Calculated properties

| Formula | System | Method | Remark | Valence-band maximum (VBM) of the upper half-slab on the absolute vacuum scale [eV] | Vacuum-referenced CBM projected on the upper half of the slab [eV] |
|---|---|---|---|---|---|
| a rearranged form of amorphous SiO2 with free OH, after adsorbing 5.5 HF per nm² | 1.45 nm² cell | HSE06//r2SCAN+rVV10 | a rebuilt layer, which a real surface needn't reach; one patch of a glass that a learned potential made | -9.46 | -1.87 |
| AlN(10$\bar{1}$0) (initially clean) + 6.5 HF(ads) per nm² | 0.93 nm² cell | r2SCAN+rVV10 | - | -8.55 | -3.00 |
| initially bare (110) surface of rutile TiO$_{2}$ after exchanging 0.9 oxygen atoms per square nanometer for 2 bromine atoms apiece | 1.15 nm² cell | HSE06//r2SCAN+rVV10 | a rebuilt layer, which a real surface needn't reach; sensitive to the slab's thickness | -8.35 | -5.19 |
| restructured a-HfO$_{2}$ with F after adsorption of 6.7 HF molecules per nm² | 1.20 nm² cell | HSE06//r2SCAN+rVV10 | a rebuilt layer, which a real surface needn't reach; one patch of a glass that a learned potential made | -8.10 | -2.26 |